| Formula | Symmetry | System | Functional | Remark | ω_max(Γ) [cm⁻¹] |
|---|---|---|---|---|---|
| Ca4Bi2O | I4/mmm | +4.5% shear strain between [100] and [001] | r²SCAN | without LO-TO splitting | 316 |